DFT results

Compound; Case; Method; Remark; Solute free-surface segregation energy, Cu fracture surface vs bulk Cu substitutional site (negative if favourable) [eV]
Ti impurity at the coincidence interface of (111)-oriented Cu and (110)-oriented W; one solute atom per 1.11 nm², with W strained -0.3% and -2.3% to fit a 10:8 surface-cell match at 5.3° rotation; r²SCAN; "not checked against measurements; an idealized interface, with no sites tried inside the W; the conductor would break within itself first"; -0.11